{"compound": "gaseous LaCl2(OtBu)", "system": "name: (tert-butoxo)dichlorolanthanum", "method": "binary-encounter-Bethe (BEB) theory on G0W0 levels//ωB97X-D3(BJ)", "remark": "not checked against measurements", "peak electron-impact total ionization cross section (TICS) [Å²]": 26.0, "E(σ_max) for electron-impact ionization [eV]": 72}
{"compound": "MoOF4* → MoF4* + O* on Mo(110) precovered with 10.7 H/nm²", "system": "supercell area of 1.12 nm²", "method": "optB88-vdW//rev-vdW-DF2", "remark": "the same calculation in rev-vdW-DF2 missed its lab check on clean surfaces' barriers", "transition-state energy relative to the adsorbed reactant [eV]": 0.24, "TS energy vs. gas-phase reactant [eV]": -2.77, "change in transition-state energy from the clean surface, with both energies relative to the gas [eV]": 0.82}
{"compound": "single nickel adatom on the fluorine-terminated (111) surface of silicon (one fluorine atom per top-layer atom)", "method": "r2SCAN+rVV10", "remark": "it lies within the top layers, so is no ordinary adatom; an idealized termination", "nearest-neighbor Si distance at the lowest-energy site [angstrom]": 2.29, "height above the topmost atom of the clean surface at the most stable adsorption site [angstrom]": -2.13, "abs(ms) of the adatom from Hirshfeld partitioning, lowest-energy adsorption site [μB]": 0.00}
{"compound": "rutile TiO2", "space_group": "P4_2/mnm", "system": "substitutional Tc impurity at the Ti site, total magnetization (μB): 0 for q = +3, 1 for q = +2", "method": "r2SCAN + one-dimensional multiphonon theory with HSE06 coupling", "remark": "depends on the cell's size; the host also self-traps holes; other routes probably dominate; such values missed their lab check badly, and real capture can be far faster", "σp(T = 300 K) for direct multiphonon capture of a hole at a defect of charge +2 [cm²]": 7.1e-20}
{"compound": "BBr3 + PH3 → BBr2PH2 + HBr TS (protolysis, gas phase)", "system": "singlet PES", "method": "ωB97X-D3(BJ)", "d(B–Br) of the breaking bond [angstrom]": 2.45, "Mayer bond order (MBO) of the B–Br bond being broken": 0.53, "d(H–P) of the breaking bond [angstrom]": 1.73, "Mayer bond order (MBO) of the H–P bond being broken": 0.42, "incipient B–P bond distance [angstrom]": 1.94, "Mayer bond order of the incipient B···P bond": 0.99}
{"compound": "borophosphosilicate glass with a 3:2:14 molar ratio of boron to phosphorus to silicon (model composition Si28B6P4O75)", "system": "reaction B-O + HBr → B-Br + H-O of one molecule with one B-O bond, one 1.38 Å bond selected for a low-lying TS, attacked B [3 O], leaving O [1 B, 1 Si], angle 127° to the bond, product", "method": "r2SCAN+rVV10", "remark": "the glass is a bond-switching model", "partial charge of the attacked boron from Bader analysis [e]": 2.23, "net atomic charge of the leaving O from Bader analysis [e]": -1.49, "Bader charge of the bromine from the molecule [e]": -0.60, "QTAIM charge of the transferred H atom [e]": 0.67}
{"compound": "Al2O3 on SiO2 (both amorphous)", "system": "O atom (bonded to 3 Al at 1.77 to 1.85 Å; 2.0 Å from the defect's centre; 1.6 Å into the amorphous Al2O3 from the interface) at an O vacancy with added 2 H (charge +2; 3.0 Å into the amorphous Al2O3 from the interface) in a stack", "method": "PBEsol ΔSCF on HSE06 geometries", "remark": "atoms' shifts narrowly missed their lab check; one small model of the interface", "O 1s chemical shift from the average binding energy in the bulk-like region of the amorphous Al2O3 in the absence of the defect [eV]": 1.57, "initial-state component of the O 1s binding-energy shift, referenced to the average peak position inside the pristine a-Al2O3 [eV]": 1.51, "final-state contribution to the O 1s core-level shift relative to the mean line inside defect-free amorphous Al2O3 [eV]": 0.06}
{"compound": "α-cristobalite SiO2(101) with 4.9 Q3 silanols (single Si-OH) per nm²", "system": "reaction O-Co(C5H5)* + N2H4 → O-Co(NHNH2)* + CpH (co-reactant's ligand exchange; following O-H* + CoCp2 → O-Co(C5H5)* + CpH; the grafted Co is bonded to one O and one OH of the surface), 1.63 nm² supercell", "method": "ωB97M-V//r2SCAN+rVV10", "remark": "r2SCAN+rVV10 missed its lab check on barriers; a lower path may exist; a spin crossing wasn't calculated; its electronic state is in doubt; other bonds change too; the reference surface isn't in its lowest form", "energetic span of the reaction path, desorption included (largest rise from any state to a later one) [eV]": 2.31}
{"compound": "the reaction CHCCH* → CHCC* + H* on Al/Ru-terminated RuAl(110)", "method": "RPBE//rev-vdW-DF2", "transition-state energy relative to the adsorbed reactant [eV]": 0.66}
{"compound": "Ge(100)-(2×1) with mixed SH/H termination, one SH and one H on every dimer, all SH on a common side of the row", "system": "etch step (*Ge)2(*GeH)Ge(SH) + HF(g) → (*Ge)(*GeH)GeF(SH) + *GeH (HF breaking the Ge-Ge back bond), site atom Ge initially bonded to S (2.26 Å) and three Ge (2.45, 2.46, 2.50 Å), 1.28 nm² supercell", "method": "HSE06-D3(BJ)//r2SCAN+rVV10", "remark": "r2SCAN+rVV10 missed its lab check on barriers; a lower path may exist", "intrinsic barrier from the adsorbed state [eV]": 2.10, "TS energy relative to separated reactants [eV]": 1.67, "reverse activation barrier, Ea,rev [eV]": 1.07}
{"compound": "aqueous [Au(C3H2O4)(OH)(H2O)] complex", "system": "square planar, singlet, ligand bound by 2 carboxyl O; ligand, in any protonation state: malonate", "method": "ωB97M-V/SMD//B3LYP-D4 with 12 explicit outer waters", "summed IAO partial charge of the outer waters [e]": 0.10}
{"compound": "a-Ga-Zn-O (cation ratio Ga:Zn = 1:2)", "system": "Zn atom (with a share of the trapped electrons; neighbours O at 2.01, 2.02, 2.10 and 2.45 Å; nearest metal Zn at 2.61 Å; 1.61 Å from the defect) at an O vacancy (charge 0; the missing O was bonded to 4 Zn; nearest metals Zn at 1.5 Å, Zn at 1.6 Å, Zn at 1.9 Å, Zn at 2.2 Å and Zn at 3.1 Å)", "method": "HSE06 ΔSCF on r2SCAN geometries", "remark": "not checked against measurements; a learned potential made the glass", "Zn 2p XPS binding energy shift vs. the mean over Zn atoms in the defect-free film [eV]": 0.25}
{"compound": "step WCl6* + Si* → WCl5* + SiCl* on Si-terminated tetragonal WSi2(112) at a pre-existing Si coverage of 14.5 per nm²", "system": "supercell area of 1.24 nm²", "method": "optB88-vdW//rev-vdW-DF2", "remark": "the same calculation in rev-vdW-DF2 missed its lab check on clean surfaces' barriers; the surface itself rearranges; the layer rearranges into a lower form than its reference; the search may have missed a lower arrangement of the layer", "activation energy of the reverse reaction from the separately adsorbed products [eV]": 2.48}
{"compound": "hexagonal WC", "space_group": "P-6m2", "system": "WC structure, under uniaxial compressive stress along [0001]", "method": "DFT (r2SCAN)", "small-strain Young's modulus [GPa]": 936}
{"compound": "Sc(MeCp)3 adsorbed on Al/Sc-terminated Al3Sc(111) precovered with 6.9 CH3 per nm²", "system": "2.03 nm² cell", "method": "r2SCAN+rVV10//rev-vdW-DF2", "remark": "the same calculation in rev-vdW-DF2 missed its lab check on clean surfaces", "E_ads (negative if bound) [eV]": -0.63}
{"compound": "reaction Ir(EtCp)(chd)* → Ir(cyclo[CH2CHCHCHCHCH])(EtCp)* + H* on Ir(111) precovered with 1.2 (EtCp) per nm²", "system": "1.61 nm² cell, chd: 1,3-cyclohexadiene", "method": "harmonic transition-state theory on RPBE//rev-vdW-DF2", "remark": "may be too fast, as any rise to the separated fragments isn't counted; the reactant is unbound in this method, so this means little", "base-10 logarithm of the forward reaction rate constant in s⁻¹ at 200 °C": 11.6, "base-10 logarithm of the forward reaction rate constant in s⁻¹ at 300 °C": 12.0, "base-10 logarithm of the forward reaction rate constant in s⁻¹ at 400 °C": 12.2}
{"compound": "amorphous-phase Ga2O3", "system": "Ga atom (bonded to 4 O; to 5 O without the defect; 2.38 Å from the defect) at an O vacancy (charge +2; the missing O was bonded to 3 Ga; nearest metals Ga at 1.9 Å, Ga at 2.4 Å, Ga at 2.7 Å, Ga at 3.0 Å and Ga at 3.2 Å)", "method": "DFT (r2SCAN)", "remark": "such values missed their lab check; a learned potential made the glass", "⁷¹Ga QCC (C_Q) [MHz]": -13.8, "quadrupole asymmetry parameter η": 0.73}
{"compound": "Zr(CH3)Br3* → ZrBr3* + CH3* on aluminum-terminated D0₂₃-phase ZrAl3(110)", "method": "optB88-vdW//rev-vdW-DF2", "remark": "the same calculation in rev-vdW-DF2 missed its lab check; the saddle has no imaginary mode on a rigid slab", "transition-state energy relative to the adsorbed reactant [eV]": 0.64}
{"compound": "wet-etch step in which aqueous F⁻ breaks the Ge-O bond of Ge(OH)3-OSiH3 (cluster model for SiGe oxide)", "system": "2 additional explicit H₂O, etchant at 1 mol L⁻¹, associative reaction path", "method": "r2SCAN-D4/SMD//B3LYP-D4", "remark": "this method missed its lab check", "reactant-complex free energy at 25 °C, referenced to the free reactants [kJ mol⁻¹]": -7.9, "G_rel of the 1st TS (forming Ge–F bond, 25 °C, zero at separated reactants) [kJ mol⁻¹]": 0.3, "free energy of the adduct intermediate relative to the isolated reactants at 25 °C [kJ mol⁻¹]": -18.4, "G_rel(TS2) at 25 °C (Ge–O bond rupture, isolated reactants = 0) [kJ mol⁻¹]": 29.0, "Gibbs free energy change from the separated reactants to the product complex at 25 °C [kJ mol⁻¹]": -7.3}
{"compound": "NH-terminated TiN(111) (1 ML of NH on the sites of the next N layer)", "system": "Cl atom (in ClH2Si; bonded to Si; accepting 2 H bonds from N) of the adsorbed product of the step N-H* + SiH2Cl2 → N-SiH2Cl* + HCl, areal coverage of 1.08 per square nanometer", "method": "PBEsol ΔSCF on r2SCAN+rVV10 geometries", "remark": "not checked against measurements; an idealized termination; the product may have lower forms; the hole is probably overscreened in this small cell", "Cl 2p3/2 binding energy shift relative to Cl bonded to Si in gas-phase SiH2Cl2 (work function of the adsorbate-free surface added) [eV]": -3.65}
{"compound": "β-Si3N4(0001) surface terminated with 6.0 OH and 6.0 NH per nm²", "system": "band of the bend of OH bonded to Si (one mode per cell) at the reacting site after the step O-H* + SiMe3(NMe2) → O-SiMe3* + HNMe2, 1.5 nm² surface cell", "method": "DFT-PBEsol", "remark": "not checked against measurements; the product may have lower forms", "IR intensity per cell from the dynamic dipole normal to the surface [km/mol]": 64}
{"compound": "amorphous GeSe2", "system": "reaction Se-Se + HCl → Se-Cl + H-Se of one molecule with one Se-Se bond, at one 2.35 Å bond picked as typical, with the attacked Se bonded to 1 Se and 1 Ge, and the leaving Se to 1 Se and 1 Ge at an angle of 96° to the bond", "method": "r2SCAN+rVV10", "remark": "a learned potential made the glass", "ZPVE contribution to the reactant-complex energy (w.r.t. the infinitely separated molecule and glass) [eV]": 0.04}
{"compound": "wurtzite GaN", "space_group": "P63mc", "system": "Al on Ga's site next to interstitial N, charge +3, C3v symmetry, local vibrational mode: the 2nd highest of 6, 2-fold degenerate", "method": "PBEsol at r2SCAN's lattice", "remark": "may lie within the host's longitudinal optical band", "harmonic mode frequency ω (72-site supercell, Brillouin zone sampled at one point) [1/cm]": 756}
{"compound": "cubic WN", "space_group": "Pm-3m", "system": "Ta interstitial", "method": "DFT (r2SCAN)", "remark": "not checked against measurements", "Ta defect formation energy (reference: elemental bulk Ta) [eV]": -0.50}
{"compound": "ZrHfO4", "space_group": "Pc", "system": "defect pair of a substitutional C impurity at the O site and a substitutional Y impurity at the Hf site, ordered alloy, ground-state structure in each charge state", "method": "hybrid DFT (HSE06)", "remark": "its two charges lie on unlike sites or axes; not checked against measurements", "Fermi level above EV at which the stable charge state changes between +1 and -1, for a hydrostatic volume change of -1.5% [eV]": 3.287, "Fermi level above EV at which the stable charge state changes between +1 and -1, for a hydrostatic volume change of +1.5% [eV]": 3.297, "defect level E(+1/-1) − Ev, (001) biaxial strain of -2% [eV]": 3.128, "defect level E(+1/-1) − Ev, uniaxially stressed along [100] to -1% strain [eV]": 3.303, "defect level E(+1/-1) − Ev, uniaxially stressed along [100] to +1% strain [eV]": 3.277}
{"compound": "a-InGaZnO4 at a low density of 5.24 g/cm³", "system": "In atom (bonded to 6 O; 3.35 Å from the defect) at an O vacancy holding one H (charge -1; as H on metal; the missing O was bonded to 2 In and 1 Zn; nearest metals In at 1.5 Å, In at 1.8 Å, Zn at 2.1 Å, Ga at 3.3 Å and Zn at 3.5 Å)", "method": "HSE06 on r2SCAN geometries", "remark": "such values missed their lab check, which had only other elements; a learned potential made the glass; it may ionize in a larger cell; metals trap two of the electrons, and in HSE06 such forms are almost never as stable as charge +1", "QCC C_Q for In-115 [MHz]": -122}
{"compound": "rhombohedral TiBaO3", "system": "substitutional Ag impurity at the Ba site", "method": "r2SCAN with HSE06 band edges", "remark": "this method missed its lab check", "highest thermodynamically stable charge state [e]": 1, "lowest value of q among the stable charge states [e]": -1}
{"compound": "Al at the Si site near the SiO2-on-Al0.25Ga0.75N polar-face interfaces", "system": "2.4 Å deep in a-SiO2 beyond interface no. 1 (metal-polar Al0.25Ga0.75N(0001)), site bound to 4 O", "method": "TASK", "remark": "one site in one model; one charge is only metastable; the same calculation in HSE06 missed its lab check", "ε(0/-1) − E_VBM, Al0.25Ga0.75N [eV]": -0.31}
{"compound": "reaction of [Ni(C5H7O2)(H2O)4]⁺ with C5H7O2⁻ in water yielding dissolved [Ni(C5H7O2)2(H2O)2] plus 2 H2O", "system": "ligand, in any protonation state: acetylacetonate", "method": "r2SCAN-D4/SMD//B3LYP-D4 with no outer waters", "remark": "the same calculation in ωB97M-V/SMD missed its lab check; the method's mean absolute error on like measurements is 10.1 log units", "common logarithm of the equilibrium binding constant at 25 °C": 12.3}
{"compound": "C54 TiSi2(001)/TaN(0001) (WC type, Ta-terminated) coincidence interface with Mn at a substitutional Ti site", "system": "interfacial area of 1.38 nm² per solute, 7:19 surface-cell matching, rotated 4.2°, strains of -1.2% and -1.8% applied to TaN, a the shortest and c the longest lattice axis", "method": "DFT-PBEsol", "remark": "not checked against measurements; an idealized interface, with no sites tried inside the TaN", "minimum segregation energy over all sites, relative to a substitutional site in bulk TiSi2 (negative if bound) [eV]": -0.64}
{"compound": "gas-phase reaction of Sn(N(CH3)2)4 with Si2H6 to form Sn(N(CH3)2)3(SiH3) and SiH3N(CH3)2", "method": "ωB97M-V//ωB97X-D3(BJ)", "remark": "not checked against measurements", "ΔH‡ (298 K, singlet path, vs. separated reactants) [kJ mol⁻¹]": 73.7}
{"compound": "Nb interstitial in hydrogenated amorphous silicon carbonitride (a-SiCN:H, 39 at.% H)", "system": "for q = +3, averaged over cells with only the lowest-energy site of each counted", "method": "DFT (r2SCAN)", "remark": "this method missed its lab check; the glass is a bond-switching model", "nearest-neighbour distance from Nb [angstrom]": 1.93}